{"compound": "Al2InBN4", "space_group": "P2/m", "method": "RPA@r²SCAN", "formation energy from the elements [eV/atom]": -0.22}
{"compound": "InBa", "space_group": "P-1", "method": "hybrid DFT (HSE06)", "formation energy from the elements [eV/atom]": -0.50}